Simulation summary

rev-vdW-DF2//r2SCAN+rVV10 gives the etch step (*N)SiF3 + HF(g) → *NH + SiF4(g) (HF breaking the last Si-N back bond, with a neighbouring group of the surface as the proton's relay; once the site has reacted with 2 HF) on (0001) surface of β-Si3N4 terminated by OH (6.0 nm⁻²) and NH (6.0 nm⁻²) (cell area 1.50 nm²) (remark: r2SCAN+rVV10 missed its lab check on barriers; a lower path may exist; the surface is metastable, as it has a lower form) an activation energy from the adsorbed state of 1.88 eV, a transition state energy E_TS referenced to the free reactants of 1.27 eV and a reverse barrier from the adsorbed products of 2.12 eV. HSE06-D3(BJ)//r2SCAN+rVV10 gives the etch step (*O)SiF3 + CF3(g) → *O• + SiF3(CF3)(g) (CF3• breaking the last Si-O back bond, from the Si side; once the site has reacted with 2 HF) on α-cristobalite SiO2(101) with 4.9 F per nm² (1.63 nm² cell) (remark: this method missed its lab check on barriers; a lower path may exist; semilocal DFT tends to lower or remove radicals' barriers) an activation energy from the adsorbed state of 2.73 eV, a transition state energy E_TS referenced to the free reactants of 2.63 eV, a reverse barrier from the adsorbed products of 0.33 eV and a largest forward energy span between any two states of the reaction profile, including desorption of 2.77 eV. r2SCAN+rVV10 predicts that the reaction H* + H* → H2(g) (recombinative desorption) at two top atoms that face each other across a trough (Si-H and Ge-H) on H-passivated Si(110) (1.25 nm² supercell) (remark: this method missed its lab check on barriers) has a forward activation energy of 2.10 eV and a reverse barrier from the adsorbed products of 0.11 eV. r2SCAN+rVV10 gives the reaction Si-H* + SiH2Me2 → Si-SiHMe2* + H2 (ligand exchange on a hydrogen-ended surface) on Si(100)-(2×1), with one H on each dimer atom (1.18 nm² cell) (remark: not checked against measurements) an activation energy from the adsorbed state of 2.30 eV, a transition state energy E_TS referenced to the non-interacting reactants of 2.03 eV, a reverse barrier from the adsorbed products of 2.29 eV and a maximum rise in energy from any state to a later one on the full reaction and desorption profile of 2.30 eV. RPBE//r2SCAN+rVV10 gives the etch step (*Ge)GeF3 + H2O(g) → *GeH + GeF3(OH)(g) (H2O breaking the last Ge-Ge back bond; once the site has reacted with 2 HF) on H-terminated Ge(111) (one H per surface Ge atom) (cell area 1.25 nm²) (remark: r2SCAN+rVV10 missed its lab check on barriers) an activation energy from the adsorbed state of 1.63 eV and a transition state energy E_TS referenced to the free reactants of 1.61 eV. PBE0-D3(BJ) on r2SCAN+rVV10 geometries gives the reaction Si-O + H2O → Si-OH + H-O of one molecule with one Si-O bond in TiSi2O6 glass (at one 1.64 Å bond selected for low product energy, attacked Si coordinated by 4 O, leaving O by 1 Si and 1 Ti, Si–O–Ti angle 140°) (remark: barely checked against measurements; a learned potential made the glass; other bonds change too; probably about 0.2 eV too low, to judge by coupled cluster on molecules; the search is unsure in glasses with a metal; includes the molecule's move from another atom, where it may react more easily) an activation energy relative to the molecule's lowest-energy state next to the bond of 0.92 eV. RPBE//r2SCAN+rVV10 gives the reaction AsH2C(CH3)3(g) → AsHC(CH3)3* + H* (dissociative adsorption; AsHC(CH3)3 goes to the Ge atom and H to the Sn atom) at neighbouring atoms of two dimers in one row (bare Ge and bare Sn) on clean Ge(001)-(2×1) (2.56 nm² supercell) (remark: r2SCAN+rVV10 missed its lab check on barriers) an activation energy from the adsorbed state of 0.71 eV, a relative energy of the transition state (zero = separated reactants) of 0.49 eV and an activation energy of the reverse reaction of 0.58 eV. HSE06-D3(BJ)//r2SCAN+rVV10 gives the ligand transfer O* + NbF5 → O-NbF4* + F*, which hands F to a top Sn atom (originally bonded to 5 O) on clean SnO2(110) (rutile) (1.29 nm² supercell) (remark: not checked against measurements; sensitive to the slab's thickness; the ligand ends on another atom; the saddle may be that of another motion) an activation energy from the adsorbed state of 0.17 eV, an apparent activation barrier relative to the separated reactants of -2.18 eV, an activation energy of the reverse reaction of 0.72 eV and a maximum energy climb along the reaction path, from any state to a later one of 0.17 eV.